Calculated properties

compound; symmetry; theory; result
Ba2CaLaS4; P2/m; r2SCAN+rVV10; elastic stiffness constant C46 16.7 GPa
LaRuPd2Ga4; R-3m, no. 166; DFT-r2SCAN; "elastic stiffness constant C11 213 GPa; elastic stiffness constant C12 94.7 GPa; elastic stiffness constant C13 69.9 GPa; elastic stiffness constant C33 142 GPa; elastic stiffness constant C44 58.4 GPa; elastic stiffness constant C14 -26.3 GPa"
Mg2RuSi; P63/mmc, no. 194; DFT-r2SCAN; "elastic stiffness constant C11 205 GPa; elastic stiffness constant C12 109 GPa; elastic stiffness constant C13 61.2 GPa; elastic stiffness constant C33 98.8 GPa; elastic stiffness constant C44 64.9 GPa"
CsNaCdS2; I-4m2, no. 119; r2SCAN+rVV10; "elastic stiffness constant C11 57.5 GPa; elastic stiffness constant C12 15.4 GPa; elastic stiffness constant C13 15.3 GPa; elastic stiffness constant C33 37.0 GPa; elastic stiffness constant C44 11.1 GPa; elastic stiffness constant C66 19.9 GPa"
Ba3Rh4Ge16; I4/mmm, no. 139; DFT-r2SCAN; "elastic stiffness constant C11 124 GPa; elastic stiffness constant C12 71.1 GPa; elastic stiffness constant C13 67.6 GPa; elastic stiffness constant C33 114 GPa; elastic stiffness constant C44 19.2 GPa; elastic stiffness constant C66 39.0 GPa"
ordered Mg0.75Zn0.25O; P-43m, no. 215; DFT-r2SCAN; "elastic stiffness constant C11 160 GPa; elastic stiffness constant C12 116 GPa; elastic stiffness constant C44 81.5 GPa"
Y4Ge5Si2; P2/m; DFT-r2SCAN; "elastic stiffness constant C11 137 GPa; elastic stiffness constant C12 48.8 GPa; elastic stiffness constant C13 62.2 GPa; elastic stiffness constant C22 152 GPa; elastic stiffness constant C23 55.1 GPa; elastic stiffness constant C33 130 GPa"
Sr2YCu2AlO7; Ima2, no. 46; DFT-r2SCAN; "elastic stiffness constant C44 72.9 GPa; elastic stiffness constant C55 51.3 GPa; elastic stiffness constant C66 54.4 GPa"
VWMo4; Cmmm, no. 65; DFT-r2SCAN; "elastic stiffness constant C44 102 GPa; elastic stiffness constant C55 161 GPa; elastic stiffness constant C66 102 GPa"
PdCu4Al2; I4/mmm; DFT-r2SCAN; "elastic stiffness constant C11 172 GPa; elastic stiffness constant C12 156 GPa; elastic stiffness constant C13 141 GPa; elastic stiffness constant C33 198 GPa; elastic stiffness constant C44 96.9 GPa; elastic stiffness constant C66 111 GPa"
Mn2C; Pbcn, no. 60; DFT-r2SCAN; "elastic stiffness constant C11 270 GPa; elastic stiffness constant C12 103 GPa; elastic stiffness constant C13 72.9 GPa; elastic stiffness constant C22 300 GPa; elastic stiffness constant C23 88.8 GPa; elastic stiffness constant C33 301 GPa"
MnCr3Se8; R-3m, no. 166; r2SCAN+rVV10; "elastic stiffness constant C11 96.7 GPa; elastic stiffness constant C12 30.7 GPa; elastic stiffness constant C13 25.5 GPa; elastic stiffness constant C33 50.6 GPa; elastic stiffness constant C44 6.0 GPa; elastic stiffness constant C14 -0.7 GPa"
KPrF4; Pnma, no. 62; DFT-r2SCAN; "elastic stiffness constant C44 23.7 GPa; elastic stiffness constant C55 31.1 GPa; elastic stiffness constant C66 36.8 GPa"
Ca2CrNb2O8; P-1, no. 2; r2SCAN+U; "elastic stiffness constant C44 29.7 GPa; elastic stiffness constant C55 48.7 GPa; elastic stiffness constant C66 62.7 GPa; elastic stiffness constant C14 -2.6 GPa; elastic stiffness constant C15 33.0 GPa; elastic stiffness constant C16 17.5 GPa"
CuMnCrS4; Imma, no. 74; DFT-r2SCAN; "elastic stiffness constant C11 151 GPa; elastic stiffness constant C12 55.8 GPa; elastic stiffness constant C13 67.6 GPa; elastic stiffness constant C22 155 GPa; elastic stiffness constant C23 69.9 GPa; elastic stiffness constant C33 144 GPa"
Sr2ErRuO6; P21/c; DFT-r2SCAN; "elastic stiffness constant C11 243 GPa; elastic stiffness constant C12 132 GPa; elastic stiffness constant C13 97.2 GPa; elastic stiffness constant C22 244 GPa; elastic stiffness constant C23 81.1 GPa; elastic stiffness constant C33 291 GPa"